Calculated properties

Compound	Symmetry	System	observed	Functional	Remark	Computed band gap [eV]
Na2PbZnF6	Fm-3m	-	-	HSE06	-	4.61
intermetallic MgY<sub>2</sub>Co<sub>2</sub>	No. 71	at 1.5 GPa	-	rMS-RPBEl	-	0.00
BaSrY4O8	F-43m	-	-	GAM	-	3.51
Heusler GaCo<sub>2</sub>Ti	-	+3% biaxial strain in the (001) plane	-	r²SCAN	-	0.00
Zr<sub>2</sub>PdSb<sub>3</sub> (zirconium palladium antimonide)	No. 115	+1.5% biaxial strain in the (001) plane	-	HSE06	-	0.00
Si<sub>3</sub>C	No. 160	at 10 GPa	-	HSE06	-	0.00
ThNa<sub>2</sub>Br<sub>3</sub>Cl<sub>3</sub>	No. 157	-	-	DD-RSH-CAM	-	7.53
Ba2SiSe4	P21/m	-	-	TASK	-	3.86
Hg8SeTe7	P-4m2	on the lattice of Cd8SeTe7	-	r²SCAN+D3(BJ)-ATM	-	0.00
Al<sub>4</sub>AsSb<sub>3</sub>	No. 115	-2% uniaxial strain along [100]	-	HSE06	-	1.44
Bi<sub>3</sub>SbO<sub>2</sub>Te<sub>4</sub>	No. 8	on the lattice of Bi3SbO2Se4	-	GW (G₀W₀@r²SCAN)	-	0.89
GaAlSb<sub>2</sub>O<sub>8</sub>	No. 3	-1% biaxial strain in the (001) plane	-	HSE06	-	3.79
ZrSi<sub>2</sub>Ge	No. 139	on the lattice of ZrGa2Ge	-	r²SCAN	-	0.00
CO2	R-3m	at 6 GPa	-	rSCAN	-	7.54
PtNi<sub>3</sub>O<sub>6</sub> (platinum nickel oxide)	No. 146	+3% biaxial strain in the (0001) plane	-	MVS	-	0.49
Ti2AgZn	I4/mmm	-	-	HSE06	-	0.00
Ti<sub>3</sub>C<sub>2</sub>N	No. 139	on the lattice of Zr3C2N	-	HISS	-	0.00
Cd3S2Se	C2/c	-	-	r²SCAN+rVV10	-	0.31
half-Heusler MgLiAs	-	-	-	GGA-PBEsol	-	1.25
Ag<sub>2</sub>Sr<sub>2</sub>PAs	No. 187	at 3 GPa	-	GGA-PBEsol	doubtful: the gap is so narrow that the bands may be crossed or inverted	0.09
InAu<sub>2</sub>Sb (indium gold antimonide)	No. 166	+1.6% uniaxial strain along [1-100]	-	HSE06	-	0.00
Ba2ZnF6	P-3m1	+0.75% uniaxial strain along [0001]	-	HISS	-	9.42
AuK<sub>5</sub>O<sub>2</sub>S	No. 123	-	-	HSE03+SOC	-	2.31
Zn<sub>3</sub>MgSeSTe<sub>2</sub>	No. 6	-	-	HSEsol	-	1.80
GeTe<sub>2</sub>	No. 14	at 3 GPa	GeTe2 (phase not stated): optical gap = 0.84 eV (film, annealed at 80 °C, partly crystallised, Tauc plot)	HSE12	-	0.00
intermetallic LaZrCo<sub>2</sub>	No. 123	-	-	HSE12s	-	0.00
CdZnS2	P-4m2	+0.8% uniaxial strain along [001]	-	HSE06	-	2.35
Zr<sub>4</sub>V<sub>3</sub>CrGe<sub>4</sub> (zirconium vanadium chromium germanide)	No. 12	-	-	HISS	-	0.00
intermetallic Ca<sub>2</sub>Zn<sub>4</sub>Al<sub>3</sub>Ga	No. 21	-	-	LDA	-	0.00
ZnHfN<sub>2</sub> (zinc hafnium nitride)	No. 166	-	-	r²SCANh	-	2.64
Sr<sub>2</sub>AlNbO<sub>6</sub> (strontium aluminum niobium oxide)	No. 87	-	-	DD-RSH-CAM	-	5.71
BaZnO2	Cmcm	-	-	HSE06	-	3.88